Calculated properties

cubic PtGaGe(110) surface [F-43m], 4.2 Å film
functional: DFT (LDA)
electronic density of states near the Fermi level (within about 0.2 eV): 0.379 states/eV per atom

rhombohedral Au₂GeSb(11-20) surface [R-3m], 5.9 Å film
functional: HISS
electronic density of states near the Fermi level (within about 0.2 eV): 0.461 states/eV per atom

trigonal Ni₂AgAl₃(11-20) surface [P3m1], 8.3 Å film
functional: DFT (PBEsol)
electronic density of states near the Fermi level (within about 0.2 eV): 0.650 states/eV per atom

rhombohedral Pd₃Ge₄(11-20) surface [R-3m], 7.9 Å film
functional: DFT (LDA)
electronic density of states near the Fermi level (within about 0.2 eV): 0.485 states/eV per atom

orthorhombic Ni₂SnSb(100) surface [Pbcm], 7.9 Å film
functional: DFT (LDA)
electronic density of states near the Fermi level (within about 0.2 eV): 0.707 states/eV per atom

hexagonal Mg₃YZn₃(0001) surface [P6₃/m], 4.5 Å film
functional: DFT (LDA)
remark: doubtful
electronic density of states near the Fermi level (within about 0.2 eV): 0.483 states/eV per atom

tetragonal TiNi₄(110) surface [I4/m], 15.9 Å film
functional: DFT (LDA)
electronic density of states near the Fermi level (within about 0.2 eV): 1.179 states/eV per atom

hexagonal MgNi₃ [P6₃/mmc]
functional: PBEsol+SOC
electronic density of states near the Fermi level (within about 0.2 eV): 1.010 states/eV per atom
max. atomic spin moment ms: 0.390 Bohr magnetons
largest absolute orbital contribution to an atom's magnetic moment: 0.034 Bohr magnetons

PdZn3 [I4/mmm]
functional: r2SCAN+SOC
electronic density of states near the Fermi level (within about 0.2 eV): 0.210 states/eV per atom
mean Fermi speed: 11.02 10⁵ m/s

trigonal Ti₃WAl₂C₂ [P3m1]
functional: MS-B86bl
electronic density of states near the Fermi level (within about 0.2 eV): 0.346 states/eV per atom

hexagonal Zr₃Ti₃SiAs₂(10-10) surface [P-62m], 6.0 Å film
functional: r2SCAN+SOC
electronic density of states near the Fermi level (within about 0.2 eV): 1.126 states/eV per atom

cubic ZrCu₂Zn [Fm-3m]
functional: DFT (r2SCAN)
electronic density of states near the Fermi level (within about 0.2 eV): 0.312 states/eV per atom
mean Fermi speed: 5.940 10⁵ m/s

tetragonal ScRhPtSn(100) surface [I-4m2], 4.2 Å film
functional: DFT (PBEsol)
electronic density of states near the Fermi level (within about 0.2 eV): 0.477 states/eV per atom

CuAs2Se [P3m1], sheet, 1 layer
functional: r2SCAN+D3(BJ)
electronic density of states near the Fermi level (within about 0.2 eV): 0.465 states/eV per atom

trigonal Ta₂NiS₄ [P-3m1], 2D sheet, 2 layers
functional: rVV10
electronic density of states near the Fermi level (within about 0.2 eV): 0.535 states/eV per atom
spin polarisation near the Fermi level: 27.55 %
max. atomic spin moment ms: 0.426 Bohr magnetons
magnetocrystalline anisotropy energy (MAE, easy axis positive): -0.031 meV per atom
μ_orb of the most magnetic element: 0.042 Bohr magnetons

monoclinic TiMoSi₄(100) surface [C2/m], 13.5 Å film
functional: r2SCAN-L
electronic density of states near the Fermi level (within about 0.2 eV): 0.529 states/eV per atom

MnFe2CoNi2 [P4mm], (110) surface, 6.9 Å film
functional: DFT (PBEsol)
remark: doubtful
electronic density of states near the Fermi level (within about 0.2 eV): 1.245 states/eV per atom

hexagonal MnNi₅ [P-62m]
functional: DFT (r2SCAN)
electronic density of states near the Fermi level (within about 0.2 eV): 0.968 states/eV per atom
spin polarisation near the Fermi level: -68.62 %
max. atomic spin moment ms: 3.612 Bohr magnetons

TaFePt2 [I4/mmm]
functional: DFT (PBEsol)
electronic density of states near the Fermi level (within about 0.2 eV): 0.620 states/eV per atom
mean Fermi speed: 3.562 10⁵ m/s
spin polarisation near the Fermi level: -48.88 %
polycrystalline shear modulus in the Voigt-Reuss-Hill approximation: 131.3 GPa
Hill-averaged Young's modulus: 337.9 GPa
C11: 356.1 GPa

CoNi2Ga6 [P-3m1], (10-10) surface, 13.8 Å film
functional: DFT (LDA)
electronic density of states near the Fermi level (within about 0.2 eV): 0.561 states/eV per atom

tetragonal MoNi₂Zn(110) surface [P4/mmm], 7.4 Å film
functional: DFT (LDA)
electronic density of states near the Fermi level (within about 0.2 eV): 0.721 states/eV per atom

Ba2SrAg [R3m], (11-20) surface, 6.8 Å film
functional: hybrid DFT (HSE06)
electronic density of states near the Fermi level (within about 0.2 eV): 1.093 states/eV per atom

tetragonal VWRu [P4/nmm]
functional: optB88-vdW
electronic density of states near the Fermi level (within about 0.2 eV): 0.725 states/eV per atom

Y3Ge2 [P4/mbm], (101) surface, 3.7 Å film
functional: AM05
electronic density of states near the Fermi level (within about 0.2 eV): 1.284 states/eV per atom